Relaxed structures from a DFT study of SiMe3Cl adsorbed on hydroxylated monoclinic ZrO2(001), with 7.5 bridging OH per nm²

They can include metastable forms and reference structures, such as a clean host or a free molecule. Learned potentials proposed many of the starting structures, and made any amorphous part.

A slab (C3ClH25O72SiZr32), relaxed in r2SCAN+rVV10 with the first 36 atoms held:
134
Lattice="10.2553 0 0 0 10.4642 0 0 0 33" pbc="T T F"
H 3.344 1.965 5.001
H 8.471 1.965 5.001
H 3.344 7.197 5
H 8.47 7.197 5.002
O 3.894 1.322 5.456
O 9.021 1.323 5.457
O 3.893 6.554 5.456
O 9.021 6.554 5.457
H 0.603 0.282 5.557
H 5.73 0.278 5.562
H 0.602 5.511 5.561
H 5.73 5.51 5.561
O 4.349 3.903 5.783
O 9.478 3.904 5.783
O 4.349 9.136 5.783
O 9.477 9.136 5.783
O 1.222 0.825 6.076
O 6.349 0.824 6.078
O 1.222 6.057 6.077
O 6.349 6.056 6.077
Zr 3.026 5.014 6.702
Zr 8.153 5.014 6.702
Zr 3.026 10.246 6.702
Zr 8.154 10.246 6.702
Zr 5.121 2.435 6.93
Zr 10.249 2.435 6.93
Zr 5.122 7.667 6.93
Zr 10.249 7.667 6.93
O 1.74 3.493 7.247
O 6.868 3.492 7.246
O 1.74 8.725 7.247
O 6.868 8.724 7.247
O 3.649 1.244 8.036
O 8.777 1.244 8.037
O 3.649 6.476 8.036
O 8.777 6.476 8.037
O 4.068 3.924 8.341
O 9.197 3.925 8.339
O 4.069 9.157 8.337
O 9.196 9.157 8.339
O 0.86 1.639 8.845
O 5.99 1.638 8.843
O 0.862 6.87 8.845
O 5.988 6.87 8.844
Zr 2.494 2.801 9.242
Zr 7.625 2.8 9.24
Zr 2.497 8.033 9.24
Zr 7.624 8.031 9.24
Zr 4.758 0.224 9.674
Zr 9.884 0.224 9.675
Zr 4.758 5.456 9.676
Zr 9.89 5.455 9.678
O 1.314 4.282 10
O 6.44 4.282 9.992
O 1.31 9.514 9.993
O 6.437 9.511 9.996
O 3.186 1.337 10.628
O 8.315 1.338 10.627
O 3.187 6.568 10.629
O 8.317 6.569 10.629
O 3.659 3.88 10.932
O 8.79 3.878 10.922
O 3.659 9.109 10.916
O 8.783 9.112 10.923
O 0.402 0.93 11.565
O 5.528 0.93 11.565
O 0.404 6.159 11.57
O 5.531 6.161 11.565
Zr 2.099 4.998 11.888
Zr 7.217 4.989 11.875
Zr 2.092 10.228 11.871
Zr 7.217 10.223 11.877
Zr 4.346 2.424 12.316
Zr 9.481 2.426 12.312
Zr 4.349 7.656 12.311
Zr 9.465 7.651 12.311
O 0.891 3.55 12.691
O 6.008 3.547 12.682
O 0.866 8.793 12.684
O 5.999 8.793 12.695
O 2.764 1.304 13.224
O 7.906 1.29 13.22
O 2.776 6.538 13.228
O 7.88 6.523 13.222
O 3.226 4 13.532
O 8.343 3.974 13.5
O 3.206 9.221 13.487
O 8.336 9.208 13.509
O 5.082 1.751 14.321
O 10.21 1.767 14.338
O 5.066 7.005 14.336
O 10.186 7.003 14.312
Zr 1.721 2.787 14.621
Zr 6.851 2.771 14.601
Zr 1.703 8.014 14.591
Zr 6.844 8.015 14.625
Zr 3.805 0.211 14.849
Zr 8.939 0.215 14.858
Zr 3.8 5.473 14.905
Zr 8.925 5.45 14.854
O 0.504 4.439 15.416
O 5.634 4.388 15.4
O 0.519 9.663 15.433
O 5.641 9.668 15.427
O 2.471 1.303 15.79
O 7.604 1.314 15.787
H 1.132 5.099 15.786
O 2.333 6.49 15.757
O 7.621 6.57 15.793
H 6.26 10.248 15.908
H 1.144 10.259 15.889
H 6.212 4.9 15.99
O 2.961 3.881 16.11
O 8.075 3.894 16.085
O 2.985 9.08 16.054
O 8.09 9.135 16.094
H 3.555 3.221 16.479
H 8.625 3.243 16.528
H 3.587 8.455 16.476
H 8.63 8.47 16.529
Cl 4.895 6.667 17.666
H 1.56 7.385 17.994
H 2.43 4.466 18.371
H 2.418 8.707 18.786
C 2.082 7.676 18.906
Si 3.48 6.51 19.243
C 2.924 4.745 19.303
H 3.766 4.067 19.459
H 1.378 7.64 19.743
H 2.221 4.607 20.129
H 4.821 8.022 20.666
C 4.446 7.001 20.753
H 5.299 6.338 20.911
H 3.809 6.95 21.64

A slab (C3ClH25O72SiZr32), relaxed in r2SCAN+rVV10 with the first 36 atoms held:
134
Lattice="10.2553 0 0 0 10.4642 0 0 0 33" pbc="T T F"
H 3.344 1.965 5.001
H 8.471 1.965 5.001
H 3.344 7.197 5
H 8.47 7.197 5.002
O 3.894 1.322 5.456
O 9.021 1.323 5.457
O 3.893 6.554 5.456
O 9.021 6.554 5.457
H 0.603 0.282 5.557
H 5.73 0.278 5.562
H 0.602 5.511 5.561
H 5.73 5.51 5.561
O 4.349 3.903 5.783
O 9.478 3.904 5.783
O 4.349 9.136 5.783
O 9.477 9.136 5.783
O 1.222 0.825 6.076
O 6.349 0.824 6.078
O 1.222 6.057 6.077
O 6.349 6.056 6.077
Zr 3.026 5.014 6.702
Zr 8.153 5.014 6.702
Zr 3.026 10.246 6.702
Zr 8.154 10.246 6.702
Zr 5.121 2.435 6.93
Zr 10.249 2.435 6.93
Zr 5.122 7.667 6.93
Zr 10.249 7.667 6.93
O 1.74 3.493 7.247
O 6.868 3.492 7.246
O 1.74 8.725 7.247
O 6.868 8.724 7.247
O 3.649 1.244 8.036
O 8.777 1.244 8.037
O 3.649 6.476 8.036
O 8.777 6.476 8.037
O 4.071 3.925 8.338
O 9.195 3.925 8.341
O 4.069 9.157 8.338
O 9.196 9.157 8.338
O 0.861 1.638 8.846
O 5.988 1.639 8.845
O 0.859 6.872 8.845
O 5.989 6.87 8.845
Zr 2.498 2.799 9.239
Zr 7.622 2.801 9.242
Zr 2.496 8.031 9.239
Zr 7.625 8.032 9.241
Zr 4.757 0.223 9.675
Zr 9.886 0.223 9.676
Zr 4.763 5.454 9.677
Zr 9.885 5.456 9.675
O 1.315 4.287 9.986
O 6.443 4.282 9.999
O 1.309 9.511 9.997
O 6.439 9.514 9.994
O 3.187 1.336 10.628
O 8.314 1.338 10.629
O 3.189 6.568 10.626
O 8.314 6.568 10.629
O 3.664 3.876 10.92
O 8.788 3.88 10.93
O 3.655 9.112 10.922
O 8.786 9.108 10.921
O 0.396 0.921 11.57
O 5.532 0.93 11.565
O 0.401 6.156 11.568
O 5.531 6.158 11.57
Zr 2.09 4.988 11.871
Zr 7.227 4.997 11.887
Zr 2.088 10.221 11.877
Zr 7.221 10.226 11.875
Zr 4.355 2.424 12.31
Zr 9.472 2.424 12.315
Zr 4.339 7.653 12.309
Zr 9.475 7.653 12.315
O 0.892 3.529 12.664
O 6.016 3.552 12.692
O 0.874 8.787 12.697
O 5.994 8.794 12.684
O 2.778 1.29 13.22
O 7.894 1.3 13.228
O 2.756 6.523 13.218
O 7.902 6.535 13.227
O 3.219 3.974 13.496
O 8.354 3.996 13.527
O 3.207 9.207 13.509
O 8.335 9.219 13.497
O 5.08 1.768 14.339
O 10.209 1.76 14.329
O 5.058 7.004 14.312
O 10.192 7.007 14.338
Zr 1.726 2.77 14.593
Zr 6.853 2.786 14.621
Zr 1.713 8.01 14.624
Zr 6.831 8.016 14.601
Zr 3.81 5.446 14.84
Zr 3.808 0.215 14.857
Zr 8.935 0.212 14.857
Zr 8.922 5.473 14.905
O 0.531 4.419 15.355
O 5.636 4.434 15.42
O 0.516 9.668 15.428
O 5.634 9.663 15.434
O 2.471 1.312 15.788
O 7.606 1.314 15.793
H 1.124 5.026 15.836
H 6.257 5.068 15.837
O 2.484 6.54 15.784
O 7.476 6.512 15.759
H 6.26 10.24 15.91
H 1.135 10.252 15.905
O 2.961 3.886 16.088
O 8.093 3.886 16.106
O 2.961 9.12 16.092
O 8.09 9.103 16.066
H 3.54 3.224 16.477
H 8.664 3.221 16.5
H 3.527 8.465 16.509
H 8.617 8.49 16.587
H 0.623 3.299 17.749
Cl 9.901 6.541 17.698
H 2.783 5.435 18.111
H 9.368 3.387 18.69
C 0.191 3.558 18.718
C 2.387 5.694 19.094
Si 0.576 5.32 19.155
H 2.578 6.753 19.276
H 0.622 2.888 19.466
H 2.918 5.112 19.852
H 8.967 5.652 20.741
C 10.044 5.822 20.761
H 10.218 6.879 20.971
H 0.21 5.24 21.585

A slab (C3ClH25O72SiZr32), relaxed in r2SCAN+rVV10 with the first 36 atoms held:
134
Lattice="10.2553 0 0 0 10.4642 0 0 0 33" pbc="T T F"
H 3.344 1.965 5.001
H 8.471 1.965 5.001
H 3.344 7.197 5
H 8.47 7.197 5.002
O 3.894 1.322 5.456
O 9.021 1.323 5.457
O 3.893 6.554 5.456
O 9.021 6.554 5.457
H 0.603 0.282 5.557
H 5.73 0.278 5.562
H 0.602 5.511 5.561
H 5.73 5.51 5.561
O 4.349 3.903 5.783
O 9.478 3.904 5.783
O 4.349 9.136 5.783
O 9.477 9.136 5.783
O 1.222 0.825 6.076
O 6.349 0.824 6.078
O 1.222 6.057 6.077
O 6.349 6.056 6.077
Zr 3.026 5.014 6.702
Zr 8.153 5.014 6.702
Zr 3.026 10.246 6.702
Zr 8.154 10.246 6.702
Zr 5.121 2.435 6.93
Zr 10.249 2.435 6.93
Zr 5.122 7.667 6.93
Zr 10.249 7.667 6.93
O 1.74 3.493 7.247
O 6.868 3.492 7.246
O 1.74 8.725 7.247
O 6.868 8.724 7.247
O 3.649 1.244 8.036
O 8.777 1.244 8.037
O 3.649 6.476 8.036
O 8.777 6.476 8.037
O 4.068 3.924 8.341
O 9.197 3.925 8.339
O 4.069 9.157 8.337
O 9.196 9.157 8.339
O 0.861 1.639 8.845
O 5.99 1.637 8.843
O 0.862 6.87 8.845
O 5.988 6.87 8.844
Zr 2.494 2.801 9.242
Zr 7.625 2.799 9.24
Zr 2.497 8.032 9.24
Zr 7.624 8.031 9.24
Zr 4.758 0.224 9.674
Zr 9.884 0.224 9.675
Zr 4.758 5.456 9.676
Zr 9.89 5.454 9.677
O 1.315 4.282 10
O 6.44 4.282 9.992
O 1.31 9.514 9.993
O 6.437 9.511 9.996
O 3.186 1.337 10.628
O 8.315 1.337 10.627
O 3.187 6.568 10.629
O 8.317 6.568 10.629
O 3.66 3.88 10.931
O 8.791 3.878 10.922
O 3.659 9.109 10.917
O 8.783 9.111 10.922
O 0.402 0.929 11.565
O 5.528 0.929 11.565
O 0.404 6.158 11.571
O 5.531 6.16 11.565
Zr 2.099 4.997 11.888
Zr 7.218 4.988 11.875
Zr 2.092 10.227 11.871
Zr 7.217 10.223 11.877
Zr 4.346 2.424 12.316
Zr 9.481 2.426 12.312
Zr 4.349 7.655 12.311
Zr 9.465 7.65 12.311
O 0.891 3.549 12.691
O 6.009 3.546 12.681
O 0.866 8.793 12.684
O 6 8.792 12.695
O 2.764 1.304 13.224
O 7.907 1.29 13.22
O 2.776 6.537 13.228
O 7.881 6.523 13.222
O 3.226 3.999 13.532
O 8.344 3.973 13.5
O 3.206 9.22 13.487
O 8.337 9.207 13.509
O 5.082 1.75 14.32
O 10.211 1.767 14.338
O 5.066 7.005 14.336
O 10.187 7.002 14.312
Zr 1.721 2.787 14.62
Zr 6.852 2.769 14.601
Zr 1.704 8.014 14.592
Zr 6.844 8.014 14.625
Zr 3.806 0.21 14.849
Zr 8.94 0.214 14.858
Zr 8.925 5.45 14.854
Zr 3.8 5.472 14.905
O 0.504 4.438 15.416
O 5.635 4.386 15.398
O 0.52 9.663 15.433
O 5.641 9.667 15.427
O 2.472 1.302 15.79
O 7.604 1.313 15.787
H 1.133 5.098 15.786
O 2.334 6.49 15.757
O 7.622 6.569 15.793
H 6.26 10.247 15.908
H 1.145 10.259 15.89
H 6.212 4.897 15.99
O 2.962 3.88 16.11
O 8.075 3.893 16.085
O 2.986 9.079 16.055
O 8.091 9.134 16.093
H 3.555 3.219 16.478
H 8.625 3.242 16.528
H 3.587 8.454 16.477
H 8.63 8.469 16.528
Cl 4.905 6.656 17.66
H 1.58 7.378 18.008
H 2.435 4.457 18.375
H 2.445 8.696 18.801
C 2.105 7.666 18.92
Si 3.502 6.494 19.246
C 2.941 4.731 19.303
H 3.782 4.049 19.446
H 1.403 7.63 19.758
H 2.247 4.591 20.137
H 4.861 7.993 20.666
C 4.48 6.974 20.752
H 5.331 6.306 20.899
H 3.85 6.922 21.643

A slab (C3ClH25O72SiZr32), relaxed in r2SCAN+rVV10 with the first 36 atoms held:
134
Lattice="10.2553 0 0 0 10.4642 0 0 0 33" pbc="T T F"
H 3.344 1.965 5.001
H 8.471 1.965 5.001
H 3.344 7.197 5
H 8.47 7.197 5.002
O 3.894 1.322 5.456
O 9.021 1.323 5.457
O 3.893 6.554 5.456
O 9.021 6.554 5.457
H 0.603 0.282 5.557
H 5.73 0.278 5.562
H 0.602 5.511 5.561
H 5.73 5.51 5.561
O 4.349 3.903 5.783
O 9.478 3.904 5.783
O 4.349 9.136 5.783
O 9.477 9.136 5.783
O 1.222 0.825 6.076
O 6.349 0.824 6.078
O 1.222 6.057 6.077
O 6.349 6.056 6.077
Zr 3.026 5.014 6.702
Zr 8.153 5.014 6.702
Zr 3.026 10.246 6.702
Zr 8.154 10.246 6.702
Zr 5.121 2.435 6.93
Zr 10.249 2.435 6.93
Zr 5.122 7.667 6.93
Zr 10.249 7.667 6.93
O 1.74 3.493 7.247
O 6.868 3.492 7.246
O 1.74 8.725 7.247
O 6.868 8.724 7.247
O 3.649 1.244 8.036
O 8.777 1.244 8.037
O 3.649 6.476 8.036
O 8.777 6.476 8.037
O 4.067 3.924 8.342
O 9.197 3.925 8.339
O 4.069 9.157 8.337
O 9.196 9.157 8.339
O 0.86 1.639 8.845
O 5.99 1.637 8.843
O 0.861 6.871 8.845
O 5.989 6.869 8.843
Zr 2.494 2.801 9.243
Zr 7.625 2.799 9.24
Zr 2.497 8.033 9.24
Zr 7.624 8.031 9.24
Zr 4.758 0.224 9.675
Zr 9.884 0.224 9.676
Zr 4.758 5.456 9.675
Zr 9.89 5.454 9.677
O 1.315 4.283 10
O 6.44 4.282 9.992
O 1.31 9.515 9.993
O 6.436 9.511 9.996
O 3.186 1.337 10.63
O 8.315 1.338 10.627
O 3.187 6.569 10.627
O 8.317 6.568 10.628
O 3.659 3.88 10.934
O 8.791 3.878 10.922
O 3.658 9.11 10.919
O 8.782 9.112 10.922
O 0.402 0.93 11.566
O 5.529 0.93 11.563
O 0.404 6.158 11.569
O 5.531 6.161 11.564
Zr 2.1 4.998 11.888
Zr 7.216 4.987 11.875
Zr 2.092 10.228 11.873
Zr 7.217 10.224 11.876
Zr 4.343 2.421 12.318
Zr 9.483 2.428 12.312
Zr 9.464 7.649 12.309
Zr 4.35 7.656 12.311
O 6.007 3.544 12.681
O 0.894 3.55 12.692
O 0.865 8.793 12.682
O 5.998 8.797 12.697
O 2.762 1.302 13.229
O 7.909 1.29 13.219
O 2.779 6.537 13.222
O 7.877 6.523 13.221
O 3.227 3.996 13.54
O 8.342 3.974 13.499
O 3.205 9.22 13.493
O 8.337 9.208 13.508
O 5.084 1.742 14.319
O 10.211 1.774 14.342
O 5.068 7.006 14.335
O 10.182 7.003 14.307
Zr 1.719 2.794 14.627
Zr 6.853 2.767 14.597
Zr 1.699 8.015 14.59
Zr 6.844 8.017 14.624
Zr 3.803 0.209 14.855
Zr 8.939 0.217 14.856
Zr 3.802 5.476 14.905
Zr 8.921 5.452 14.853
O 0.504 4.449 15.413
O 5.634 4.376 15.391
O 0.515 9.666 15.429
O 5.634 9.661 15.439
H 1.135 5.127 15.75
O 2.326 6.489 15.74
O 2.481 1.316 15.796
O 7.605 1.314 15.787
O 7.623 6.575 15.793
H 1.139 10.249 15.902
H 6.255 10.239 15.92
H 6.202 4.879 15.999
O 2.963 3.894 16.132
O 8.073 3.894 16.086
O 2.966 9.082 16.066
O 8.089 9.139 16.094
H 3.577 3.216 16.428
H 8.624 3.242 16.527
H 3.548 8.457 16.514
H 8.631 8.469 16.52
Cl 4.864 6.582 17.614
H 1.601 5.402 18.036
H 1.651 7.115 18.466
H 3.819 3.525 18.724
C 1.881 6.108 18.818
Si 3.672 5.925 19.242
C 4.154 4.16 19.546
H 5.235 4.051 19.652
H 1.282 5.904 19.711
H 3.951 8.087 20.4
H 3.683 3.795 20.462
C 4.178 7.045 20.636
H 5.247 6.969 20.84
H 3.637 6.781 21.548

A slab (C3ClH25O72SiZr32), relaxed in r2SCAN+rVV10 with the first 36 atoms held:
134
Lattice="10.2553 0 0 0 10.4642 0 0 0 33" pbc="T T F"
H 3.344 1.965 5.001
H 8.471 1.965 5.001
H 3.344 7.197 5
H 8.47 7.197 5.002
O 3.894 1.322 5.456
O 9.021 1.323 5.457
O 3.893 6.554 5.456
O 9.021 6.554 5.457
H 0.603 0.282 5.557
H 5.73 0.278 5.562
H 0.602 5.511 5.561
H 5.73 5.51 5.561
O 4.349 3.903 5.783
O 9.478 3.904 5.783
O 4.349 9.136 5.783
O 9.477 9.136 5.783
O 1.222 0.825 6.076
O 6.349 0.824 6.078
O 1.222 6.057 6.077
O 6.349 6.056 6.077
Zr 3.026 5.014 6.702
Zr 8.153 5.014 6.702
Zr 3.026 10.246 6.702
Zr 8.154 10.246 6.702
Zr 5.121 2.435 6.93
Zr 10.249 2.435 6.93
Zr 5.122 7.667 6.93
Zr 10.249 7.667 6.93
O 1.74 3.493 7.247
O 6.868 3.492 7.246
O 1.74 8.725 7.247
O 6.868 8.724 7.247
O 3.649 1.244 8.036
O 8.777 1.244 8.037
O 3.649 6.476 8.036
O 8.777 6.476 8.037
O 4.071 3.923 8.332
O 9.195 3.923 8.333
O 4.069 9.157 8.341
O 9.2 9.159 8.338
O 5.99 1.636 8.844
O 5.991 6.869 8.839
O 0.855 1.647 8.855
O 0.856 6.881 8.851
Zr 2.499 2.801 9.237
Zr 7.627 2.795 9.238
Zr 2.493 8.039 9.245
Zr 7.624 8.035 9.236
Zr 4.758 0.224 9.674
Zr 9.898 0.217 9.689
Zr 4.753 5.458 9.671
Zr 9.886 5.45 9.667
O 1.319 4.292 9.977
O 6.43 4.27 9.991
O 1.329 9.531 9.992
O 6.442 9.522 9.991
O 3.189 1.338 10.629
O 3.18 6.57 10.631
O 8.317 6.569 10.613
O 8.307 1.334 10.661
O 3.66 3.878 10.909
O 8.779 3.872 10.906
O 3.669 9.114 10.934
O 8.788 9.113 10.912
O 5.528 6.158 11.546
O 0.392 0.899 11.592
O 5.532 0.933 11.567
O 0.391 6.139 11.567
Zr 7.222 5.004 11.847
Zr 2.089 4.99 11.866
Zr 2.127 10.237 11.908
Zr 7.205 10.217 11.879
Zr 4.337 2.424 12.309
Zr 9.445 2.401 12.317
Zr 4.338 7.649 12.32
Zr 9.506 7.67 12.289
O 0.853 3.526 12.644
O 6.042 8.726 12.646
O 5.997 3.59 12.721
O 0.936 8.755 12.65
O 2.791 1.323 13.224
O 2.76 6.535 13.224
O 7.921 6.524 13.188
O 7.812 1.284 13.321
O 3.185 3.998 13.468
O 8.336 3.967 13.479
O 8.374 9.221 13.477
O 3.26 9.239 13.552
O 5.072 1.811 14.304
O 10.115 1.762 14.297
O 5.09 6.924 14.298
O 10.199 7.042 14.31
Zr 1.665 2.771 14.578
Zr 6.799 2.828 14.58
Zr 1.754 8.005 14.601
Zr 6.847 7.967 14.563
Zr 8.973 5.454 14.788
Zr 8.939 0.165 14.854
Zr 3.775 5.411 14.868
Zr 3.81 0.285 14.996
O 5.72 9.628 15.232
O 0.487 9.68 15.329
O 0.541 4.479 15.352
O 5.638 4.459 15.451
H 1.135 10.413 15.576
O 2.151 1.186 15.668
H 1.178 5.126 15.742
H 6.276 5.163 15.705
O 2.373 6.451 15.77
O 7.602 6.494 15.761
O 7.594 1.295 16.024
O 3.003 3.746 16.004
O 8.134 3.868 15.962
O 2.992 9.041 16.022
O 8.108 9.064 16.049
H 6.111 10.02 16.027
H 8.633 8.405 16.511
H 3.489 3.12 16.563
H 7.805 4.094 16.837
H 2.887 9.022 16.976
Cl 4.572 1.056 17.335
H 10.076 2.661 17.32
H 0.119 0.921 17.404
Si 7.92 1.457 17.688
C 9.765 1.736 17.811
H 6.234 3.341 17.857
H 6.599 9.907 18.405
C 7.017 2.905 18.479
H 8.341 9.64 18.581
C 7.544 10.378 18.669
H 7.716 3.691 18.789
H 10.045 1.805 18.867
H 6.512 2.554 19.381
H 7.479 0.207 19.721

A slab (C3ClH25O72SiZr32), relaxed in r2SCAN+rVV10 with the first 36 atoms held:
134
Lattice="10.2553 0 0 0 10.4642 0 0 0 33" pbc="T T F"
H 3.344 1.965 5.001
H 8.471 1.965 5.001
H 3.344 7.197 5
H 8.47 7.197 5.002
O 3.894 1.322 5.456
O 9.021 1.323 5.457
O 3.893 6.554 5.456
O 9.021 6.554 5.457
H 0.603 0.282 5.557
H 5.73 0.278 5.562
H 0.602 5.511 5.561
H 5.73 5.51 5.561
O 4.349 3.903 5.783
O 9.478 3.904 5.783
O 4.349 9.136 5.783
O 9.477 9.136 5.783
O 1.222 0.825 6.076
O 6.349 0.824 6.078
O 1.222 6.057 6.077
O 6.349 6.056 6.077
Zr 3.026 5.014 6.702
Zr 8.153 5.014 6.702
Zr 3.026 10.246 6.702
Zr 8.154 10.246 6.702
Zr 5.121 2.435 6.93
Zr 10.249 2.435 6.93
Zr 5.122 7.667 6.93
Zr 10.249 7.667 6.93
O 1.74 3.493 7.247
O 6.868 3.492 7.246
O 1.74 8.725 7.247
O 6.868 8.724 7.247
O 3.649 1.244 8.036
O 8.777 1.244 8.037
O 3.649 6.476 8.036
O 8.777 6.476 8.037
O 4.072 3.926 8.338
O 9.197 3.925 8.341
O 4.068 9.155 8.333
O 9.198 9.155 8.332
O 0.864 1.636 8.839
O 0.863 6.868 8.844
O 5.984 1.649 8.851
O 5.982 6.879 8.855
Zr 2.496 2.803 9.236
Zr 7.621 2.807 9.245
Zr 2.499 8.027 9.237
Zr 7.626 8.033 9.238
Zr 4.759 0.218 9.667
Zr 9.881 0.226 9.671
Zr 4.77 5.449 9.689
Zr 9.886 5.456 9.675
O 1.314 4.289 9.992
O 6.456 4.299 9.993
O 1.302 9.502 9.992
O 6.447 9.524 9.978
O 3.19 1.337 10.613
O 8.308 1.338 10.632
O 8.316 6.569 10.629
O 3.179 6.566 10.661
O 3.661 3.881 10.913
O 8.797 3.881 10.934
O 3.651 9.104 10.907
O 8.787 9.11 10.909
O 0.4 0.926 11.546
O 5.519 0.907 11.568
O 5.52 6.13 11.593
O 0.405 6.165 11.567
Zr 2.095 10.236 11.847
Zr 2.077 4.984 11.88
Zr 7.255 5.005 11.908
Zr 7.217 10.221 11.866
Zr 4.378 2.438 12.29
Zr 9.465 2.416 12.321
Zr 4.318 7.632 12.317
Zr 9.465 7.656 12.309
O 0.915 3.494 12.647
O 5.98 8.758 12.645
O 6.064 3.522 12.651
O 0.869 8.822 12.721
O 2.794 1.291 13.188
O 7.888 1.302 13.225
O 7.919 6.554 13.224
O 2.684 6.516 13.321
O 3.247 3.988 13.478
O 3.208 9.199 13.479
O 8.312 9.229 13.469
O 8.388 4.006 13.552
O 10.217 1.691 14.299
O 5.071 1.809 14.31
O 4.987 6.994 14.298
O 10.199 7.044 14.304
Zr 1.719 2.734 14.564
Zr 6.881 2.772 14.602
Zr 6.792 8.002 14.579
Zr 1.672 8.06 14.581
Zr 3.845 0.222 14.788
Zr 8.903 0.178 14.868
Zr 3.81 5.396 14.855
Zr 8.938 5.516 14.996
O 0.593 4.395 15.232
O 5.614 4.446 15.33
O 5.669 9.71 15.354
O 0.511 9.691 15.452
H 6.262 5.18 15.577
O 7.278 6.418 15.669
H 1.149 10.395 15.706
H 6.305 10.357 15.743
O 7.501 1.218 15.77
O 2.475 1.261 15.762
O 8.119 3.809 16.023
H 0.982 4.785 16.029
O 2.466 6.526 16.025
O 8.131 8.978 16.005
O 3.006 9.099 15.963
O 2.98 3.831 16.051
H 3.507 3.171 16.509
H 8.616 8.351 16.563
H 2.678 9.325 16.837
H 8.012 3.793 16.977
Cl 9.698 6.286 17.336
H 4.947 7.887 17.326
H 5.243 6.147 17.408
Si 2.789 6.685 17.689
C 4.635 6.962 17.815
H 1.106 8.572 17.858
H 1.467 4.67 18.408
C 1.888 8.134 18.481
H 3.209 4.404 18.582
C 2.412 5.141 18.67
H 2.588 8.919 18.791
H 4.913 7.03 18.872
H 1.383 7.784 19.382
H 2.348 5.436 19.722
